Computed values

PET-OMat-S+D3(BJ) (machine-learned potential) gives Al3InBr12 (C2) a volume of 28.3 Å³/atom.